Crystal & Symmetry & System & experiment & Method & Remark & Result \\
\hline
Au$_{3}$RhMn$_{4}$ & I4/mmm & - & - & DFT (PBEsol) & not the ground state & transverse wave speed c$_{T}$ in a polycrystalline solid 1.844 km s⁻¹; Debye characteristic temperature from elastic data 250.3 K \\
AlTa$_{2}$ & Cmcm & - & AlTa2 (P42/mnm): formation enthalpy -34.2 kJ/mol (298 K, Knudsen effusion mass spectrometry) & optB86b-vdW & doubtful: it includes the strain energy of another functional's geometry & formation energy from the elements -0.1 eV per atom \\
LiTa$_{2}$ & P2$_{1}$/m & at 10 GPa & - & MS-PBEl & doubtful: the cell isn't fully relaxed & V/N 16 A^3/atom \\
BaCdH2O2At2 & Cm & - & - & HSE06 hybrid DFT & - & calculated minimum vertical band gap 2.966 eV \\
FeNaO$_{6}$Cl & P312 & - & - & PBEsol+SOC & - & magnetization M 0.2 μB/atom \\
IrLaH$_{6}$ & R$\bar{3}$m & - & - & vdW-DF3-opt1 & - & V/N 9 A^3/atom \\
Zn4SeS2Te & I-4 & - & - & Stillinger-Weber (force field) & - & K$_{0}$ 82 GPa \\
FeNaS$_{3}$ & R$\bar{3}$ & -1% biaxial strain in the (0001) plane & - & r2SCAN meta-GGA & - & strain energy 1.690 meV per atom; average of the two in-plane principal stresses (tension taken as positive) -1.442 GPa \\